| Compound | Case | Functional | Remark | Result |
|---|---|---|---|---|
| second intermediate in the aqueous cleavage of the Ge-O bond of Ge(OH)3-OGe(OH)3 (a cluster model of GeO2) by HF with H3O⁺ | 3 further explicit waters, etchant at 1 mol/L, its parts already together, associative path; at this point: adduct | ωB97M-V/SMD//B3LYP-D4 | - | Ge-O Wiberg bond order (bond to the leaving group) 0.39; intrinsic atomic orbital charge on the central Ge 1.80 e; intrinsic atomic orbital charge on the leaving O -0.80 e; Ge-F Wiberg bond order (new bond) 0.54 |
| bare NiO(100) | reaction Ni(OCH3)* + CH3OH(g) → Ni(OCH3)2* + H* (on O) at a top Ni atom (originally bonded to 5 O), 1.38 nm² cell | rev-vdW-DF2//r²SCAN+rVV10 | not checked against measurements; another spin state is close in energy | reaction energy of the ligand's uptake -1.09 eV |